tetragonal Zn2SiGeAs4 (space group #82) | PBE+D3(BJ) | calculated widest gap near the Fermi level: 0.628 eV | calculated gap between filled and empty levels: 0.628 eV
orthorhombic BaScO2I (space group #63), neutral O-site vacancy, relative to the pure elements, supercell of 30 atoms | GGA-PBEsol | formation energy: 6.18 eV
tetragonal GaAl4P5(100) surface (space group #82), slab thickness = 17.4 Å | r²SCAN (remark: doubtful: it includes the strain energy of another functional's geometry) | surface energy: 1.68 J/m²
orthorhombic TaWN2(100) surface (space group #31), slab thickness = 9.2 Å | GGA-PBE | density of states within about 0.2 eV of the Fermi level: 0.399 states/eV per atom